Computed values

Crystal & Symmetry & Method & Result \\
\hline
Cs1 F6 Li1 Ru1 & P312, no. 149 & r2SCAN meta-GGA & Weiss temperature θ_W 0.55 K \\
Ca5 Mn5 O24 Sr3 Ti3 & P1, no. 1 & r2SCAN+U & heat of formation -2.87 eV/atom \\
Au5 Bi2 Ge1 & Cm, no. 8 & r2SCAN meta-GGA & resistivity × MFP, worst axis 22.4 ×10⁻¹⁶ Ω m² \\
Ge2 Mn1 Rh4 & R3̄m, no. 166 & r2SCAN meta-GGA & largest local spin moment inside an integration sphere 3.74 Bohr magnetons \\
ZnC8O4F4·4H2O & P-1 & r2SCAN+rVV10 & ⟨V_Bader⟩(Zn) 8.8 Å³; ⟨V_Bader⟩(H) 1.7 Å³; ⟨V_Bader⟩(C) 7.6 Å³; ⟨V_Bader⟩(O) 15.7 Å³; ⟨V_Bader⟩(F) 13.7 Å³ \\
Cs1 Sb2 & C2/m, no. 12 & r2SCAN+rVV10 & m_e* along b 0.18 m_e; out-of-plane (⊥ ab) electron effective mass m* 0.69 m_e; electron effective mass along [100] 1.3 m_e \\
Ba1 Sr3 Te4 & Pm3̄m, no. 221 & r2SCAN+rVV10 & B_0 35 GPa \\
Ag3 Au2 Sn1 & Fddd, no. 70 & r2SCAN meta-GGA & DOS(E_F) 0.26 per eV per atom \\
Sc6InAl5 & Immm & r2SCAN meta-GGA & resistivity × MFP, worst axis 24.3 ×10⁻¹⁶ Ω m² \\
F6 Mg1 Mo1 & C2/m, no. 12 & r2SCAN+U+rVV10 & crystal density 3.90 g/cm³ \\
double perovskite LiLa₂IrO₆ & - & r2SCAN shifted to the HSE06 gap & n(0) 2.55; ion-clamped dielectric constant 6.51; index of refraction at 589 nm 2.37; optical birefringence (λ → ∞) 0.179; optical anisotropy Δn (589 nm) 0.697; lowest photon energy with direct absorption coefficient α_dir ≥ 1 μm⁻¹ 1.64 eV \\
Cu7 O19 V6 & P1̄, no. 2 & r2SCAN+U & shear modulus G 37.4 GPa; elastic modulus (E) 104 GPa; Poisson's ratio 0.39; crystal density 5.20 g/cm³; bulk modulus B 151 GPa; elastic anisotropy index Aᵁ 0.74 \\